First-principles data

elemental silicon (Si), complex of a substitutional Au impurity and a substitutional N impurity, charge 0, spin 1, about C3v symmetry, nucleus: Si with 4 Si at 2.35 to 2.36 Å, 7.7 Å from the atom with the most spin, mean of 6 alike by HSE06 (remark: the ground state is unsure) → net spin on the atom (in its Voronoi cell) 0.015 electrons, net s spin on the atom (in its PAW sphere) 0.001 electrons, net p spin on the atom (in its PAW sphere) 0.006 electrons
interstitial O2 in amorphous In-Zn-O (In:Zn = 5:1), site by a void, relaxed structure for q = 0: triplet O2, zero metal coordination on each O by HSE06 (remark: a learned potential made the glass; not checked against measurements, and a related check on crystals missed; one site in one model) → effective correlation energy U 0.11 eV
SiH3Cl adsorbate on a clean TiO2(101) substrate (anatase phase), intact molecule, surface coverage 0.86 nm^-2 by RPBE-D3//r²SCAN+rVV10 (remark: not checked against measurements; at best metastable, as a reacted form is lower in r2SCAN+rVV10) → adsorption energy (negative if bound) -0.48 eV
α-quartz silicon(IV) oxide (space group P3221), Be-for-Si substitution, total magnetic moment 1 μB for q = +1 and 0 μB for q = 0 by HSE06 (remark: the same atoms are lower as another defect; the spin is unsure; such energies were too low in their lab check) → vertical emission energy if radiative (electron capture at charge +1) 5.75 eV, vertical photoionization energy (hole release from charge +1) 2.07 eV
ScCu2Si2 (space group I4/mmm) by PBEsol + Boltzmann transport (remark: the same calculation in r2SCAN missed its lab check) → electron mean free path at 295 K, as ρλ over the phonon-limited resistivity (along a) 19.8 nm, electron mean free path at 295 K, as ρλ over the phonon-limited resistivity (along c) 17.2 nm, current-weighted electron mean free path at 295 K (along a) 21.0 nm, current-weighted electron mean free path at 295 K (along c) 17.6 nm
aluminium nitride (AlN), Ga_i migration, path: the lowest for long-range travel within one plane, charge +1 by PBEsol (remark: not checked against measurements) → migration barrier 0.38 eV
surface reaction SiCl_ads + H_ads → HCl_ads + Si_ads on Ru(0001) by harmonic transition-state theory on RPBE//rev-vdW-DF2 (remark: probably too high; only an estimate, as no saddle converged) → log10 of the forward rate constant in s⁻¹ (200 °C, per site at unit coverages) -6.2, log10 of the forward rate constant in s⁻¹ (300 °C, per site at unit coverages) -2.4, log10 of the forward rate constant in s⁻¹ (400 °C, per site at unit coverages) 0.2, log10 of the backward rate constant in s⁻¹ (300 °C, per site at unit coverages) 12.8
amorphous In-Ga-Zn oxide (In:Ga:Zn = 1:1:4), O atom (bonded to 1 In and 3 Zn at 1.97 to 2.19 Å) (the lower in coupling of 2 such), defect-free, quenched sample 2 by HSE06 on r²SCAN geometries (remark: such values missed their lab check; a learned potential made the glass) → quadrupole coupling C_Q of ¹⁷O -2.86 MHz
amorphous In-Ga-Zn oxide (In:Ga:Zn = 1:1:2), Zn atom (bonded to 4 O; 3.38 Å from the defect) at an O vacancy holding two H (charge 0; as two H on metals; the missing O was bonded to 1 In, 1 Ga and 2 Zn; nearest metals In at 1.9 Å, Zn at 2.4 Å, Zn at 2.4 Å, Ga at 2.7 Å and Zn at 3.4 Å) by LAK on r²SCAN geometries (remark: such values missed their lab check; a learned potential made the glass; includes a lasting rearrangement of the glass) → quadrupole coupling C_Q of ⁶⁷Zn 34.1 MHz
MFM capacitor at 0 V (ferroelectric: tetragonal P4mm PbTiO3 (001), both electrodes: Cr (001)), TiO2-terminated film of 17 cation planes, bcc Cr electrodes coherently strained to the film, sharp interfaces, monodomain by PBEsol with a finer k-mesh on r²SCAN+rVV10 geometries (remark: the same calculation in HSE06 missed its lab check; carriers spilled into the film in r2SCAN+rVV10, so barriers and fields reflect a pinned band edge, not the interface) → electron barrier (interface that the polarization points away from) 0.25 eV, electron barrier (interface that the polarization points toward) -0.26 eV, hole barrier (interface that the polarization points away from) 1.40 eV, hole barrier (interface that the polarization points toward) 1.91 eV
a-InGaZnO4 (cooling rate 270 K/ps), Ga atom (neighbours O at 1.86, 1.89, 1.89 and 1.92 Å; H at 1.80 Å; nearest metal Zn at 2.97 Å; 1.8 Å from the defect) at interstitial H (charge -1; as H on metal; nearest metals Ga at 1.8 Å, Zn at 1.8 Å, Zn at 2.0 Å, Ga at 2.7 Å and In at 3.5 Å) by LAK ΔSCF on r²SCAN geometries (remark: not checked against measurements; a learned potential made the glass; usually not the lowest form at this charge; without the cell's charged background, about 0.2 eV higher per unit of positive charge) → core-level Ga 2p binding-energy shift (relative to its element's mean in the defect-free film) -0.30 eV
clean Mo(110), one impact of a neutral 35 eV Ar atom, incident along the normal, on a line that passes 0.87 Å from Mo at the top and 0.84 Å from Mo 2.1 Å below the top, slab at 0 K, at the moment of the greatest force on the projectile by r2SCAN (remark: not checked against measurements; one trajectory, not a mean) → potential energy (relative to the slab at rest and the projectile far away) 19.23 eV
surface reaction CH3C_ads → CH3_ads + C_ads over Cu(111) by r²SCAN+rVV10//rev-vdW-DF2 (remark: not checked against measurements) → reaction energy (each species adsorbed separately) 1.64 eV
theta-Al2O3 (001) slab model (space group C2/m, 6 cation layers, no substrate), indexed using lattice parameters 11.8, 2.9 and 5.6 Å, 2×1 simulation cell, 3 H2O per 34 Å² added to each of the two surfaces by PBEsol on r²SCAN+rVV10 geometries (remark: the same calculation in r2SCAN+rVV10 missed its lab check) → surface energy (mean of both faces, relative to the crystal and free H2O at 0 K) -0.53 J/m², energy change from the bare film (per H2O taken up, negative if favorable) -2.052 eV
adsorbate-free amorphous HfO2, etch step (*Br)2(*O)2HfBr2 → the surface without it + HfBr4(g) (HfBr4 leaving; once the site has reacted with 4 HBr), 1.19 nm² slab cell by RPBE//r²SCAN+rVV10 (remark: not checked against measurements; it's only for a move to another site; one patch of a glass that a learned potential made) → reaction energy (to the adsorbed products, before desorption) -0.64 eV
gaseous Nb(NtBu)F2, name: (tert-butylimido)difluoroniobium by ωB97X-D3(BJ) → zero-point energy 3.566 eV
cleavage of free HfF2(OH)⁺ into HfF(OH) and F with the charge retained on the F fragment by ωB97M-V//ωB97X-D3(BJ) (remark: not checked against measurements) → dissociation energy at 0 K 16.57 eV
TiO2 in the rutile structure with Al on 1 of the Ti sites and F on 1 of the O sites in 8 formula units, most energetically favorable configuration examined, (001) film with 0% biaxial misfit strain, symmetry Cm by r²SCAN+rVV10 (remark: not checked against measurements) → strain energy relative to the stress-free cell 0.0 meV per formula unit, mean in-plane stress (positive if tensile) 0.0 GPa
Mo(PF3)2* on the Si-terminated hexagonal MoSi2(10-11) surface by RPBE//rev-vdW-DF2 (remark: the same calculation in rev-vdW-DF2 missed its lab check) → formation energy (against Mo(s), HF(g), PH3(g) and H2(g)) -2.88 eV
CH3 adsorbed on Al/Co-terminated CoAl(110), slab cell with a surface area of 0.91 nm² by rev-vdW-DF2 (remark: not checked against measurements; a forced packing, past saturation; the program warned about an electronic state) → mean adsorption energy per adsorbate (negative if bound) (12.1 per nm²) -1.36 eV
helium–lutetium neutral-atom pair in isolation, lowest-energy state found, with respect to the isolated atoms by scalar-relativistic CCSD(T) (remark: not checked against measurements; less sure, as one determinant describes the pair poorly) → interaction energy (3 Å apart) 0.128 eV
amorphous In-Ga-Zn oxide (In:Ga:Zn = 3:2:1), O atom (neighbours Ga at 1.81 Å (which has 4 O), Zn at 1.98 Å (5 O), In at 2.09 Å (5 O); 2.96 Å from the defect) at an O vacancy (charge +2; the missing O was bonded to 3 In and 1 Ga; nearest metals Ga at 2.1 Å, In at 2.3 Å, In at 2.4 Å, In at 2.8 Å and Zn at 2.9 Å) by HSE06 ΔSCF on r²SCAN geometries (remark: not checked against measurements; a learned potential made the glass; includes a lasting rearrangement of the glass; without the cell's charged background, about 0.2 eV higher per unit of positive charge) → core-level O 1s binding-energy shift (relative to its element's mean in the defect-free film) -0.46 eV
amorphous In-Ga oxide (In:Ga = 1:5), O atom (bonded to 2 In and 1 Ga; 2.66 Å from the defect) at interstitial H (charge -1; as a hydroxyl; nearest metals Ga at 2.5 Å, In at 2.5 Å, Ga at 2.5 Å, Ga at 2.8 Å and In at 2.9 Å) by LAK on r²SCAN geometries (remark: such values missed their lab check; a learned potential made the glass; metals trap two of the electrons, and in HSE06 such forms are almost never as stable as charge +1) → quadrupole coupling C_Q of ¹⁷O 5.81 MHz
gas-phase reaction Ga(NMe2)2 → Ga(NMe2) + NMe2 by a collision-limit estimate on CCSD(T)//PBE0-D3(BJ) (remark: not checked against measurements) → log10 of an upper bound on the high-pressure rate constant in s⁻¹ (200 °C) 7.6, log10 of an upper bound on the high-pressure rate constant in s⁻¹ (300 °C) 9.5, log10 of an upper bound on the high-pressure rate constant in s⁻¹ (400 °C) 10.9
aq. HO2⁻ oxidation of Si(OH)3-SiH2OH (Si-Si bond, Si cluster model), with 3 extra water molecules treated explicitly, 1 mol L⁻¹ etchant, oxidation via a multistep mechanism by ωB97M-V/SMD//B3LYP-D4 (remark: this method missed its lab check) → electronic energy of the reactant complex relative to the separated reactants -91.2 kJ/mol, electronic energy of the first intermediate relative to the separated reactants (with the bond whole) -88.9 kJ/mol, electronic energy of the second transition state relative to the separated reactants (Si-O forms and Si-O breaks) -68.8 kJ/mol, electronic energy of the second intermediate relative to the separated reactants (adduct) -82.9 kJ/mol, electronic energy of the third transition state relative to the separated reactants (Si-O forms, Si-Si breaks, O-O breaks and H transfer) -61.9 kJ/mol, electronic energy of the product complex relative to the separated reactants -677.6 kJ/mol
1H-CaAlSi (space group P-6m2), cell and coordinates from the r²SCAN meta-GGA by HSE06 + Boltzmann transport with a constant relaxation time (remark: the same calculation in r2SCAN missed its lab check on Hall coefficients for a constant mean free path; the mean Hall coefficient's sign depends on the scattering that is assumed) → ordinary weak-field Hall coefficient at 295 K (negative if electron-like) (field along a) 0.512 ×10⁻¹⁰ m³/C, ordinary weak-field Hall coefficient at 295 K (negative if electron-like) (field along c) 0.224 ×10⁻¹⁰ m³/C, ordinary weak-field Hall coefficient at 295 K (negative if electron-like) (averaged over directions) 0.416 ×10⁻¹⁰ m³/C
CuCl2(001), reaction Cu(dmae)* + Cl* + Hdmae(g) → Cu(dmae)2* + HCl(g) (dmae = 2-dimethylaminoethoxide) at a top Cu atom (originally bonded to 4 Cl), 1.67 nm² slab cell by r²SCAN+rVV10 (remark: not checked against measurements; a ligand is more a radical than an anion; a lower magnetic state may exist; a state may be metastable; its electronic state is in doubt) → reaction energy of the ligand's uptake 0.71 eV
bare W(110), ordered monolayer of the thiol C12H26S (R-SH → RS* + ½ H2, R = dodecyl), 4.04 molecules per nm², 2 per cell by BEEF-vdW on rev-vdW-DF2 geometries (remark: not checked against measurements) → reaction energy per molecule (from the uncoated surface and the gas, negative if favourable) -2.80 eV, work function of the uncoated surface 5.07 eV
β-Si3N4(0001) slab carrying 6.0 OH and 6.0 NH surface groups per nm², reaction O-[C4H12NSi]* + MoO2Cl2 → O-MoOCl2(O[C4H12NSi])* at a full inhibitor layer of bis(dimethylamino)dimethylsilane (bound by SiMe2(NMe2)2 + H* → SiC4H12N* + C2H7N; 2.0 per nm²), less one molecule per cell,, A = 1.50 nm², P = 10 Pa by transition-state theory on optB88-vdW//r²SCAN+rVV10 (remark: not checked against measurements; the slab has a lower form; with estimated vibrations) → log10 of the rate constant of the reaction from the adsorbed state in s⁻¹ (400 °C) -4.6
gas-phase dissociation SiPhF2 → SiPhF + F by PBE0-D3(BJ)//ωB97X-D3(BJ) (remark: not checked against measurements) → bond dissociation energy at 0 K 5.06 eV
gaseous SiH(CF3), name: hydrido(trifluoromethyl)silicon by B2GP-PLYP-D3(BJ)//ωB97X-D3(BJ) (remark: not checked against measurements) → vertical ionization energy 10.00 eV, adiabatic ionization energy 9.45 eV, vertical electron affinity 1.60 eV, anion vertical detachment energy 1.81 eV
a free-standing (110) film of 6 cation layers cut from tetragonal (P42/nmc) Hf0.5Zr0.5O2, indexed on a 3.6 × 3.6 × 5.2 Å cell, Hf and Zr in alternate planes, with 4 H2O taken up on each face per 26 Å² cell by HSE06 on r²SCAN+rVV10 geometries (remark: not checked against measurements; some molecules are loosely bound and turn easily; sensitive to the arrangement of H; the k-mesh can miss a band edge) → electron affinity (from the bulk band edge, mean of both faces) 1.50 eV